Computed values

crystal & space group & case & functional & remark & result \\
\hline
4H-SiC & P63mc & S(Si) center, 4H polytype, charge 0, Cs symmetry, local vibrational mode: the 3rd highest of 4 found about its light atoms, mostly of atoms other than the defect's S, in a phonon gap & r²SCAN & its lab check passed, but had no case like this & wave number within the harmonic approximation 704 cm^-1; harmonic vibrational wavenumber after ³²S → ³⁴S isotopic substitution at the S atom of the defect 702 cm^-1; ω_harm (one ¹²C → ¹³C, 1.81 Å from defect S) 683 cm^-1 \\
gaseous Te(vinyl)Cl & - & name: chloro(vinyl)tellurium & binary-encounter-Bethe (BEB) theory on Hartree-Fock orbitals with an ωB97M-V threshold & this method missed its lab check & maximum of the total ionization cross section σ_ion(E) for electron collisions 12.8 Å² \\
parallel bilayer of GaSe-type AlSe on PtSe2 in AbC CaaC stacking & - & sites lettered from the bottom, anions in capitals, strained to a common lattice & rev-vdW-DF2 & not checked against measurements & potential step ΔV (upper minus lower vacuum) 120.1 mV \\
hydroxyl-terminated α-Al2O3(0001) (15.3 μ-OH/nm²) & - & band of the umbrella of CH3 bonded to C (one mode per cell) at the reacting site after the step O-H* + Si(nPr)Cl3 → O-Si(nPr)Cl2* + HCl, 1.4 nm² cell & rev-vdW-DF2 & such values missed their lab check in r2SCAN+rVV10; the product may have lower forms & wave number (harmonic) 1357 cm^-1 \\
amorphous indium gallium zinc oxide with an atomic ratio of In:Ga:Zn = 3:2:1 & - & O atom (bonded to 3 In; 2.89 Å from the defect) at an O vacancy with two H 2.1 and 4.1 Å away (charge +2; as one H on metal and a hydroxyl; the missing O was bonded to 1 In and 2 Ga; the metals nearest to the vacant site are Ga at 2.4 Å, In at 2.5 Å, Ga at 2.6 Å, In at 3.2 Å and In at 3.3 Å) & r²SCAN & not checked against measurements; a learned potential made the glass; without the cell's charged background, about 0.2 eV higher per unit of positive charge; with the core hole its sign may differ & initial-state chemical shift of the O 1s binding energy from its mean in the defect-free film 0.17 eV; O 1s binding energy shift in the initial-state approximation, relative to the same atom without the defect 0.14 eV \\
Te-substituted diamond (Fd-3m, Te/(Te+C) = 3.12%, Te content 5.5×10²¹ cm⁻³) & - & periodic array of neutral dopants, at the undoped r2SCAN lattice, site symmetry 3m, no spin-orbit coupling & HSE06 on r²SCAN geometries & not checked against measurements; another form is close in energy, and other methods may prefer it; one dopant per cell can't show mixed charge states & number of mobile carriers per dopant in the bands of the host 0.00 \\
wurtzite-phase Al0.67Sc0.33N (0001) layer between two grounded Ti-terminated TiN (111) contacts & - & 8 cation planes thick, ordered alloy with zigzag chains of the rarer cation, rock-salt TiN strained to fit the film, abrupt single-domain model, with 1/3 N removed and 1/3 O added for each outermost cation at its top interface, polarized toward the top interface, planes counted from the interface that the polarization points away from & r²SCAN+rVV10 & not checked against measurements; the electrode is strained by up to 5.6% & average Bader charge of the cations in cation plane 7 2.23 e; average Bader charge of the cations in cation plane 8 1.55 e \\
luzonite Ga3AlAs4 & P-43m & Ca on Al's site, an ordered alloy, with the pure elements as reservoirs & rev-vdW-DF2 with HSE06 band edges & not checked against measurements & formation energy with the Fermi level at midgap 0.81 eV; q minimizing the formation energy E_f(q) at EF = Eg/2 above the VBM -1 e \\
ferroelectric orthorhombic HfO2 & - & nearest-neighbor Si(Hf)–Zr(Hf) pair, charge 0, C1 symmetry, atom: the defect's Si, with 5 O as neighbours & r²SCAN & - & Einstein frequency along the stiffest axis (all other atoms fixed) 495 cm^-1; single-atom vibrational frequency along the axis of intermediate stiffness with all other atoms frozen 460 cm^-1; lowest vibrational wavenumber from the single-atom partial Hessian (all other atoms frozen) 392 cm^-1 \\
amorphous indium gallium zinc oxide with an atomic ratio of In:Ga:Zn = 1:2:1 & - & O atom (neighbours Ga at 1.81 Å (which has 4 O), Ga at 1.86 Å (4 O), In at 2.25 Å (4 O); 2.67 Å from the defect) at an O vacancy holding one H (charge -1; as H on metal; the missing O was bonded to 1 In, 1 Ga and 1 Zn; nearest metals Zn at 1.7 Å, Ga at 1.9 Å, In at 2.6 Å, Ga at 3.0 Å and Ga at 3.4 Å) & HSE06 ΔSCF on r²SCAN geometries & not checked against measurements; a learned potential made the glass; it may ionize in a larger cell; metals trap two of the electrons, and in HSE06 such forms are almost never as stable as charge +1; without the cell's charged background, about 0.2 eV higher per unit of positive charge & core-electron binding energy shift ΔCEBE of O 1s from the O mean in the defect-free film -0.14 eV \\
bare Ni(111) & - & surface Ni atom (bonded to H and 9 Ni; level with the adsorbate-free surface's top heavy atom; one of 2 alike) beside the adsorbed product of the step SiH4 → SiH3* + H*, coverage 1.20 per nm² & r²SCAN ΔSCF on r²SCAN+rVV10 geometries & its lab check passed, but had no case like this; its calibration, in a metal, may not carry over; the product may have lower forms; about the mean of a spin-split line & Ni 2p3/2 core-level binding energy (CLBE, Fermi-level reference, aligned to one measured peak) 851.92 eV \\
fluorinated hexagonal wurtzite (P6_3mc) ZnO(10-10) with 11.9 F/nm² & - & ligand transfer F* + CH3COCl → Cl* + CH3COF, which hands Cl to a top Zn atom (originally bonded to 4 F and 1 O), 1.34 nm² cell & RPBE//r²SCAN+rVV10 & r2SCAN+rVV10 missed its lab check on barriers; a higher saddle may lie on the way; the barrier may be largely the molecule's release from another site; the surface is metastable, as it has a lower form & relative energy of the transition state, with the separated reactants as zero 0.99 eV; reverse reaction barrier with the products still adsorbed 1.12 eV \\
a-Ga-Zn-O (cation ratio Ga:Zn = 1:1) & - & Ga atom (bonded to 4 O; 3.80 Å from the defect) at interstitial H (charge -1; as a hydroxyl; nearest metals Zn at 2.4 Å, Zn at 2.5 Å, Ga at 2.6 Å, Ga at 2.7 Å and Zn at 2.7 Å) & r²SCAN & not checked against measurements; a learned potential made the glass; metals trap two of the electrons; includes a lasting rearrangement of the glass; without the cell's charged background, about 0.2 eV higher per unit of positive charge; with the core hole its sign may differ & initial-state chemical shift of the Ga 1s binding energy from its mean in the defect-free film 0.18 eV; Ga 1s binding energy shift in the initial-state approximation, relative to the same atom without the defect -0.12 eV \\
VN/o-Hf0.5Zr0.5O2/VN stack in short circuit ((001)-oriented Pca2_1 film, V-terminated (111) electrodes) & - & 8 cation planes thick, ordered alloy, rock-salt VN strained to fit the film, abrupt single-domain model, polarization counted from cubic fluorite & RPBE on r²SCAN+rVV10 geometries & not checked against measurements & through-thickness electric field in the film (positive along P, negative against it) 2.8 MV/cm \\
diamond-cubic Ge & Fd-3m & nearest-neighbor In(Ge)–V(Ge) pair, net spin 1 μB at charge -2 and 0 μB at charge -3 & DD-r²SCAN & it has rearranged away from the named sites; depends on the cell's size; such values missed their lab check & vertical emission energy for radiative electron capture at charge state -2 0.11 eV; vertical excitation energy from the defect level to the CBM, initial charge state -3 0.16 eV; vertical emission energy for radiative hole capture at charge state -3 0.55 eV; vertical valence-band-to-defect transition energy, initial charge -2 0.59 eV \\
adsorbate-free (100) surface of Si0.5Ge0.5 with p(2×2)-ordered tilted dimers & - & surface Si atom (bonded to 2 Ge, and to O and Ru of the adsorbate; 0.1 Å below the adsorbate-free surface's top heavy atom) beside reacted RuO4 (split into ORu (on Ge and Si), 2 × O (on Ge and Si) and O (on Si)), coverage 0.82 per nm² & PBEsol ΔSCF on r²SCAN+rVV10 geometries & its lab check passed, but had no case like this; one random arrangement of the alloy; other products may be lower & Si 2p3/2 binding energy (referenced to the vacuum level of the adsorbate-free surface, calibrated to one measured line) 105.21 eV; Si 2p3/2 binding energy shift relative to the substrate peak 0.92 eV \\